Calculated properties

- V$_2$SrTeO$_8$ (C2/m): r²SCAN (remark: has imaginary modes) min. phonon freq. (imag. as negative) -201 1/cm, frequency of the highest phonon mode 981 1/cm, frequency of the highest longitudinal optical (LO) mode at the Γ point 981 1/cm
- yttrium gallium oxide (Y$_3$GaO$_6$) (Cmc2$_1$): r²SCAN (remark: signs depend on the cell's orientation) ionic contribution to the electro-optic coefficient r$_{33}$ 1.34 pm/V, ionic contribution to the electro-optic coefficient r$_{23}$ -0.88 pm/V, ionic contribution to the electro-optic coefficient r$_{51}$ -0.63 pm/V, ionic contribution to the electro-optic coefficient r$_{13}$ -0.53 pm/V, ionic contribution to the electro-optic coefficient r$_{42}$ -0.42 pm/V
- AlTaO4 (Pbcn), electrons: r2SCAN + SOC Seebeck coefficient (1e+18 cm⁻³ doping, 900 K) -744 uV/K, Seebeck coefficient (1e+19 cm⁻³ doping, 900 K) -545 uV/K, Seebeck coefficient (1e+20 cm⁻³ doping, 900 K) -348 uV/K, Seebeck coefficient (1e+21 cm⁻³ doping, 900 K) -157 uV/K
- BaGe2F6 (C2/c): r²SCAN (remark: without LO-TO splitting) highest-frequency Γ mode without LO–TO splitting 543 1/cm
- AgIn5Te8 (P-42m), at 300 K: r2SCAN+rVV10 phonon frequency at which cumulative κ$_{lat}$ reaches 50% of the total 26 1/cm, phonon frequency at which cumulative κ$_{lat}$ reaches 90% of the total 51 1/cm
- ScNbNi$_2$Sn$_2$ intermetallic (R3m), at T = 600 K: r²SCAN phonon frequency at which cumulative κ$_{lat}$ reaches 50% of the total 70 1/cm, phonon frequency at which cumulative κ$_{lat}$ reaches 90% of the total 135 1/cm
- triclinic FGaO4S (#2), temperature: 300 K: r²SCAN cubic-to-harmonic force ratio in percent at classical thermal displacements 12, four-phonon scattering as a percentage of all scattering of heat-carrying phonons 20, coherence contribution to lattice thermal conductivity in percent 6
- BaGd2O4 (Pnma): r²SCAN single-axis rms displacement u$_{rms}$ (Ba, 298 K) 0.083 Å, single-axis rms displacement u$_{rms}$ (Gd, 298 K) 0.068 Å, single-axis rms displacement u$_{rms}$ (O, 298 K) 0.086 Å
- Ag2MgMnO4 (P2/m), at 300 K: r2SCAN+U a-axis lattice thermal conductivity of a single 100 nm grain 12 W m⁻¹ K⁻¹, phonon thermal conductivity in the b direction inside one 100 nm grain 21 W m⁻¹ K⁻¹, c-axis lattice thermal conductivity of a single 100 nm grain 13 W m⁻¹ K⁻¹
- zinc molybdenum nitride (ZnMoN$_2$) (P6$_3$/mmc), at T = 300 K: r²SCAN κ$_{ph}$ ∥ a 19 W m⁻¹ K⁻¹, κ$_{ph}$ ∥ b 19 W m⁻¹ K⁻¹, lattice thermal conductivity along [001] 6.1 W m⁻¹ K⁻¹
- GeP$_2$ (Pbam), at T = 300 K: r2SCAN+rVV10 phonon frequency at which cumulative κ$_{lat}$ reaches 50% of the total 79 1/cm, phonon frequency at which cumulative κ$_{lat}$ reaches 90% of the total 165 1/cm
- spinel Fe$_2$CoO$_4$: r2SCAN+U single-axis rms displacement u$_{rms}$ (Co, 298 K) 0.070 Å, single-axis rms displacement u$_{rms}$ (Fe, 298 K) 0.068 Å, single-axis rms displacement u$_{rms}$ (O, 298 K) 0.071 Å
- SrAlH5 (Pbcm), holes: r2SCAN + SOC Seebeck coefficient (1e+18 cm⁻³ doping, 600 K) 650 uV/K, Seebeck coefficient (1e+19 cm⁻³ doping, 600 K) 455 uV/K, Seebeck coefficient (1e+20 cm⁻³ doping, 600 K) 284 uV/K, Seebeck coefficient (1e+21 cm⁻³ doping, 600 K) 174 uV/K
- NaCa4(BO3)3 (Ama2): r²SCAN C44 44.2 GPa, C55 22.2 GPa, C66 45.2 GPa
- Ba$_2$FeB$_2$O$_6$ (P$\bar{1}$), at T = 300 K: r2SCAN+U frequency at 50% cumulative lattice thermal conductivity for 100 nm grains 62 1/cm, frequency at 90% cumulative lattice thermal conductivity for 100 nm grains 249 1/cm
- TlSe-type In$_{0.5}$Ga$_{0.5}$Se (I4/mcm): r2SCAN + SOC (remark: The undoped crystal's own electrons and holes change the coefficient by 10 μV/K or more up to 10²⁰ per cm³ at 300 K, up to 10²⁰ at 600 K and up to 10²⁰ at 900 K, and the second set's often at heavier doping and lower temperature too. Those values hang on the overlap, and on giving electrons and holes the same relaxation time. r2SCAN can close a real gap. HSE06 gives these bands a gap of 0.10 eV) thermopower S (undoped, T = 300 K) 31 uV/K, thermopower S (undoped, T = 600 K) 17 uV/K, thermopower S (undoped, T = 900 K) 2 uV/K